First-principles data

When zinc indium telluride (I-42m) is calculated with r²SCAN+rVV10, the electron effective mass is 0.20 m_e.
We ran r2SCAN on Sb3O4F (Cc) and found that its electron effective mass is 1.50 m_e.